Computed values

crystal & system & functional & remark & core-level Si 2p binding-energy shift (relative to the same atom without the defect) [eV] \\
\hline
SiO2 on 4H-SiC(1-100) & Si atom (bonded to 2 O at 1.66 to 1.73 Å and 1 C at 1.99 Å; 2.7 Å from the defect's centre; 1.4 Å into the amorphous SiO2 from the interface) at interstitial C (charge -1; spin moment 1 μB; 0.9 Å into the 4H-SiC from the interface) in a stack & HSE06 ΔSCF & atoms' shifts narrowly missed their lab check; one small model of the interface; the mean of any spin-split line; includes a wider rearrangement of the stack; atoms move off their sites; the frozen core made Si's shifts 12% too large in test molecules & -2.03 \\